First-principles data

- AsBePSn [#9], antimony incorporated on the arsenic sublattice: the study of a defect (r2SCAN, against HSE06's band edges) defect's formation energy in mid-gap, under the growth that favours it 0.37 eV
- Sb2SnTe4 [#166]: r2SCAN+rVV10 shear modulus 18 GPa, Young's modulus 45 GPa
- BeAl2O4 [Pnma]: r²SCAN density 3.71 g/cm³, energy above competing phases -16 meV/atom, cohesive energy 6.42 eV/atom; vs measured: density = 3.72 g/cm³ (olivine, 298 K, X-ray)
- Br4ORb6 [#167]: r²SCAN net magnetic moment 0.0 μB/atom